Computed values

Task: estimate the r2SCAN-D4//PBE0-D3(BJ) result for the gas-phase reaction SbH2(OEt) → SbH2(OH) + C2H4 (remark: not checked against measurements).
Answer: reaction enthalpy at 298 K 69.3 kJ/mol

Q: What does B3LYP-D4/C-PCM with no outer waters give for the [In(C6H6NO6)(H2O)3] species in an aqueous medium (capped octahedral, singlet, ligand bound by 1 amine N and 3 carboxyl O; ligand, in any protonation state: nitrilotriacetate)?
A: The bond length from In to the ligand's carboxyl O is 2.189 Å, the bond length from In to the ligand's amine N is 2.392 Å, the shortest bond length from In to water is 2.298 Å and the longest bond length from In to water is 2.303 Å.

Task: estimate the GGA-PBEsol result for polar orthorhombic (Pca21) ZrO2 with Mg on 3.12% of the cation sites and compensating vacancies on 1.56% of the O sites (coherently strained (111) film, -2% biaxial, disorder represented by one Zr31MgO63 quasirandom cell, single ferroelectric domain, 1-axis long, 3-axis parallel to the fluorite-referenced polarization) (remark: not checked against measurements).
Answer: elastic constant C11 390 GPa, elastic constant C22 377 GPa, elastic constant C33 362 GPa, elastic constant C23 131 GPa, elastic constant C13 130 GPa and elastic constant C12 165 GPa

Q: What does RPBE + harmonic transition-state theory on rescaled rev-vdW-DF2 geometries and vibrations give for H out-diffusion at the Al/Rh-terminated RhAl(110) surface (the most weakly bound atom of an adsorbed layer of 10.6 H atoms/nm² (8 per cell), with the others left on the surface, from its most stable site up to 2.15 Å deep to that on the surface, no tunneling) (remark: not checked against measurements; rough, as the saddle is mainly a motion of other atoms)?
A: The log10 of the rate constant in s⁻¹ (200 °C) is 13.0, the log10 of the rate constant in s⁻¹ (300 °C) is 13.1 and the log10 of the rate constant in s⁻¹ (400 °C) is 13.1.

Task: estimate the transition-state theory on HSE06-D3(BJ)//r2SCAN+rVV10 result for the reaction O-H* + Hf(MeCp)2Me(OMe) → O-Hf(MeCp)2(OMe)* + CH4 (Hf(MeCp)2Me(OMe) = methoxo(methyl)bis(methylcyclopentadienyl)hafnium) at a full inhibitor layer of butylphosphonic acid (bound by BuPO3H2 + OH* → PC4H10O3* + H2O; 3.4 per nm²), less one molecule per cell, on amorphous SiO2 surface bearing 4.1 OH groups per nm² (at a gas pressure of 10 Pa, in a 1.45 nm² simulation cell) (remark: not checked against measurements; a spectator ligand has slipped on or left its metal; one patch of a glass that a learned potential made; the slab has a lower form; with estimated vibrations).
Answer: log10 of the rate constant of the reaction from the adsorbed state in s⁻¹ (250 °C) -2.9

Q: What does DLPNO-CCSD(T)/CBS//B3LYP-D4 plus ωB97M-V/SMD solvation give for the aqueous reaction HF + Si(OH)3(SnH3) → SiF(OH)3 + SnH4 (undissociated molecules at 1 mol/L in pure water, no explicit solvent) (remark: checked against only a few measurements; the continuum hydrates HF too weakly)?
A: The Gibbs energy of reaction at 25 °C is -139.6 kJ/mol.

Q: What does RPBE ΔSCF on r2SCAN+rVV10 geometries give for a Si atom (in C6H18N3Si; bonded to 3 N, and to 2 Rh of the surface) of reacted SiH(NMe2)3 (split into C6H18N3Si (on Rh) and H (on Rh)) on Rh(111) (clean surface) (at a coverage of 1.01/nm²) (remark: not checked against measurements; other products may be lower)?
A: The core-level Si 2p3/2 binding-energy shift (relative to Si bonded to H and 3 N in gaseous SiH(NMe2)3, after adding the adsorbate-free surface's work function) is -0.33 eV.

Q: What does transition-state theory on ωB97M-V//PBE0-D3(BJ) give for the gas-phase reaction Sr(C5Me5)2 + H2O → Sr(C5Me5)(OH) + C5Me5H (remark: not checked against measurements; the saddle lies below the separated products; the reactants first form a complex; the barrier from the reactants' complex may be much higher)?
A: The log10 of the rate per molecule in s⁻¹ under 100 Pa of the co-reactant (200 °C) is 2.7, the log10 of the rate per molecule in s⁻¹ under 100 Pa of the co-reactant (300 °C) is 2.6 and the log10 of the rate per molecule in s⁻¹ under 100 Pa of the co-reactant (400 °C) is 2.6.